First-principles data

We ran vdW-DF3-opt1 on Re2S2TeSe [No. 44] and found that its density of states within about 0.4 eV of the Fermi level is 0.207 states/eV per atom and its energy of mixing from ReSTe and ReSSe in the F-43m structure is 12.60 meV/atom.
We ran SevenNet-l3i5 (machine-learned potential) on SnHfO3 [No. 160] and found that its bulk modulus is 119 GPa.